Computed values

- KAuCdS2 [P2/c], +0.5% strain applied along the [100] axis: r2SCAN me* 0.43 m₀
- C30H18 [P21/c], at p = 6 GPa: rVV10 (remark: doubtful: the cell isn't fully relaxed) me* 1.38 m₀
- In3Ga2AlP6 [Pm], at p = 1.5 GPa: r2SCAN me* 0.18 m₀
- layered perovskite K2SrTa2O7, -3% uniaxial deformation along [110], cell otherwise fixed: PBEsol me* 0.42 m₀
- H2Ca2O3 [P-3m1], -1.6% uniaxial strain along [11-20]: rev-vdW-DF2 me* 0.52 m₀
- C4H3Cl2NS [P21/c], at p = 3 GPa: HSE06+D3(BJ) me* 1.32 m₀
- HgI [I4/mmm]: rev-vdW-DF2 me* 0.17 m₀
- Ga4PAsSb2 [I-42m]: MGGAC (remark: doubtful) me* 0.35 m₀
- Ca4Ti3O10 [I4/mmm]: r2SCAN me* 0.64 m₀
- HfSn3O8 [C222]: r2SCAN me* 0.34 m₀
- CS2 [Pbcn]: LDA (remark: doubtful) me* 1.68 m₀
- anti-Ruddlesden–Popper Ca4Bi2O, +1.5% uniaxial deformation along [100], cell otherwise fixed: r2SCAN me* 0.25 m₀